Computed values

Si-terminated (021) surface of C49-TiSi2 (indexed with a < c < b) with a layer of adsorbed F atoms, 1.36 nm² cell
functional: RPBE//rev-vdW-DF2
remark: not checked against measurements; the surface itself rearranges; may be far too high, as forms that rebuild the surface were set aside
average formation energy per adsorbate at a coverage of 13.3 nm⁻², relative to gas-phase F2: -3.64 eV
average formation energy per adsorbate at a coverage of 18.4 nm⁻², relative to gas-phase F2: -3.56 eV

atomic O overlayer on Si-terminated IrSi(011), with axes b < a < c, 1.57 nm² cell
functional: RPBE//rev-vdW-DF2
remark: not checked against measurements; the surface itself rearranges; lies above a mixture of thinner and denser layers in rev-vdW-DF2
average formation energy per adsorbate at a coverage of 5.1 nm⁻², relative to gas-phase O2: -2.05 eV

an adlayer of RuCp on Al-terminated RuAl(100), 1.61 nm² cell
functional: r²SCAN+rVV10//rev-vdW-DF2
remark: not checked against measurements; a forced packing, past saturation
adlayer formation energy per adsorbate at 5.0/nm², with bulk Ru, gaseous CH4 and gaseous H2 as reference states: 6.48 eV

atomic Al adlayer on Cu(111), 0.9 nm² cell
functional: RPBE//rev-vdW-DF2
remark: not checked against measurements; lies above a mixture of thinner and denser layers in rev-vdW-DF2
E_f per adsorbate at 4.4 nm⁻² (average, referenced to bulk Al): 0.07 eV
E_f per adsorbate at 6.7 nm⁻² (average, referenced to bulk Al): -0.09 eV
E_f per adsorbate at 8.9 nm⁻² (average, referenced to bulk Al): -0.12 eV
E_f per adsorbate at 11.1 nm⁻² (average, referenced to bulk Al): -0.22 eV

atomic iodine adsorbed as a layer on Co/Si-terminated CoSi(100), 1.17 nm² cell
functional: rev-vdW-DF2
remark: not checked against measurements
average formation energy per adsorbate at a coverage of 6.0 nm⁻², relative to gas-phase I2: -1.43 eV
average formation energy per adsorbate at a coverage of 6.8 nm⁻², relative to gas-phase I2: -1.29 eV
average formation energy per adsorbate at a coverage of 8.5 nm⁻², relative to gas-phase I2: -1.06 eV

an adlayer of atomic N on Ru(10-11), 0.93 nm² cell
functional: r²SCAN+rVV10//rev-vdW-DF2
remark: the surface itself rearranges
average formation energy per adsorbate at a coverage of 15.1 nm⁻², relative to gas-phase N2: -0.03 eV
average formation energy per adsorbate at a coverage of 16.2 nm⁻², relative to gas-phase N2: 0.09 eV

an adlayer of ScCp on Al/Sc-terminated Al3Sc(111), 1.16 nm² cell
functional: optB88-vdW//rev-vdW-DF2
remark: not checked against measurements
adlayer formation energy per adsorbate at 0.9/nm², with bulk Sc, gaseous CH4 and gaseous H2 as reference states: 3.52 eV
adlayer formation energy per adsorbate at 1.7/nm², with bulk Sc, gaseous CH4 and gaseous H2 as reference states: 3.49 eV
adlayer formation energy per adsorbate at 2.6/nm², with bulk Sc, gaseous CH4 and gaseous H2 as reference states: 3.48 eV
adlayer formation energy per adsorbate at 3.4/nm², with bulk Sc, gaseous CH4 and gaseous H2 as reference states: 3.48 eV
adlayer formation energy per adsorbate at 4.3/nm², with bulk Sc, gaseous CH4 and gaseous H2 as reference states: 3.79 eV
adlayer formation energy per adsorbate at 5.2/nm², with bulk Sc, gaseous CH4 and gaseous H2 as reference states: 4.01 eV

adlayer of CoCp on Co(0001), 1.33 nm² cell
functional: r²SCAN+rVV10//rev-vdW-DF2
remark: not checked against measurements; its magnetic state may differ from rev-vdW-DF2's
adlayer formation energy per adsorbate at 0.8/nm², with bulk Co, gaseous CH4 and gaseous H2 as reference states: 5.83 eV
adlayer formation energy per adsorbate at 1.5/nm², with bulk Co, gaseous CH4 and gaseous H2 as reference states: 5.72 eV
adlayer formation energy per adsorbate at 2.3/nm², with bulk Co, gaseous CH4 and gaseous H2 as reference states: 5.79 eV
adlayer formation energy per adsorbate at 3.0/nm², with bulk Co, gaseous CH4 and gaseous H2 as reference states: 5.79 eV
adlayer formation energy per adsorbate at 4.5/nm², with bulk Co, gaseous CH4 and gaseous H2 as reference states: 6.35 eV
adlayer formation energy per adsorbate at 5.3/nm², with bulk Co, gaseous CH4 and gaseous H2 as reference states: 6.63 eV